Calculated properties

| crystal | symmetry | system | method | result |
|---|---|---|---|---|
| C4Si | R3m | -2.4% uniaxial strain along [0001] | r²SCAN | mean transverse normal strain 0.264 % |
| YZrCo2 | P4/mmm | - | HSE | N(E) within ~0.2 eV of E_F 0.449 states/eV per atom; spin polarization around the Fermi energy 21.75 %; max. atomic spin moment m_s 1.695 μ_B |